Compound	Symmetry	System	lab value	Theory	Result
Ca2Co12P7	P-6, No. 174	-	-	DFT-r2SCAN	elongation of the equilibrium shape 1.05; flatness of the equilibrium shape 1; mean surface energy of the equilibrium shape 1.69 J/m²; formation energy of a 5 nm particle -0.471 eV per atom; sphericity of the equilibrium shape 0.95
CoRuO4 (100)	Cmmm, No. 65	-	-	DFT-r2SCAN	surface energy 1.0 J/m2
Ni3In2O8	C2/m, No. 12	-	-	DFT-r2SCAN	largest atomic moment 1.57 μB; magnetisation 0.00 T; lead of parallel spins over the best other order -3 meV per magnetic atom
Ag16HgCd7Si8S32	Cm	-	-	r²SCANh	net moment 0.0 μB/atom
Ba3Ga4O9	P-1, No. 2	-	-	the study of doping limits (r²SCAN, against HSE06's band edges)	n-type doping limit below the conduction-band bottom 0.04 eV; p-type doping limit above the valence-band top 1.10 eV
Li4Bi2O5	P-1, No. 2	-	-	DFT-r2SCAN	net moment 0.0 μB/atom
Ag2CdSnSe3S	Cm, No. 8	-	-	DFT-r2SCAN	calculated band gap 0.2 eV
Ag16Cd7Ge8NbTe8Se24	Cm, No. 8	-	-	r²SCAN+rVV10	density 5.81 g/cm³; energy above competing phases 77 meV/atom; cohesive energy 3.15 eV/atom; states at Fermi level 0.13 per eV per atom
Sr2ScIrO6 (100)	C2/m, No. 12	-	-	DFT-r2SCAN	surface energy 1.4 J/m2
high-temperature clinopyroxene LiCrSi2O6	-	-	-	r²SCAN+U	bulk modulus 136 GPa
PdCrTiO6	P42nm	-	-	r²SCAN+U	shear modulus 88 GPa; Young's modulus 233 GPa
Pd5Se2	C2/c, No. 15	-	-	r²SCAN+rVV10	calculated band gap 0.0 eV
Sn3GeO5	P21, No. 4	cobalt on the germanium site (Co_{Ge})	-	r²SCAN, against HSE06's band edges	defect's donor level, below the conduction-band bottom 2.04 eV; defect's acceptor level, above the valence-band top 0.28 eV; defect's deepest level, from the nearer band edge 0.59 eV
Tl24Hg7BeBr40 (110)	I-4m2, No. 119	-	-	DFT-r2SCAN	surface energy 0.1 J/m2
RbSnS4	P21/c, No. 14	-	density = 3.29 g/cm³ (α, monoclinic, calculated from X-ray cell)	r²SCAN+rVV10	density 3.29 g/cm³; energy above competing phases -11 meV/atom; cohesive energy 3.48 eV/atom
Ni7PdSi8 (-111)	P-1, No. 2	no spin	-	DFT-r2SCAN	work function 4.6 eV